When Ca3B2N3 in Cmmm, orthorhombic is calculated with r2SCAN, the density is 2.81 g/cc, the E_compound − E_competing phases is 236 meV per atom, the E_coh per atom is 5.07 eV atom⁻¹ and the DOS(EF) is 0.19 per eV per atom.
When RhIrSi2 in P2_1/m, monoclinic is calculated with r2SCAN, the density is 10.52 g/cc, the E_compound − E_competing phases is -3 meV per atom, the E_coh per atom is 6.27 eV atom⁻¹ and the DOS(EF) is 0.28 per eV per atom.
When TaMoSe2S2 in P-6m2 is calculated with r2SCAN, the density is 6.57 g/cc, the E_compound − E_competing phases is 0 meV per atom, the E_coh per atom is 5.06 eV atom⁻¹ and the DOS(EF) is 0.44 per eV per atom.
We ran r2SCAN on NiPS in P2_13, cubic and found that its density is 4.76 g/cc, its E_compound − E_competing phases is 32 meV per atom, its E_coh per atom is 4.09 eV atom⁻¹ and its DOS(EF) is 0.51 per eV per atom.
When TiSb2O6 in R3 is calculated with r²SCAN+rVV10, the density is 5.34 g/cc and the E_coh per atom is 5.09 eV atom⁻¹.
We ran r²SCAN+rVV10 on Tl2PdAs2Se6 in P-3, trigonal and found that its density is 6.60 g/cc, its E_compound − E_competing phases is 19 meV per atom and its E_coh per atom is 3.14 eV atom⁻¹.
When Li2PtP in R3m is calculated with r2SCAN, the density is 6.79 g/cc, the E_compound − E_competing phases is -30 meV per atom, the E_coh per atom is 3.87 eV atom⁻¹ and the DOS(EF) is 0.27 per eV per atom.
When ordered Ga0.2Al0.8Sb in Imm2, orthorhombic is calculated with r²SCAN+rVV10, the density is 4.50 g/cc, the E_compound − E_competing phases is 2 meV per atom and the E_coh per atom is 3.43 eV atom⁻¹.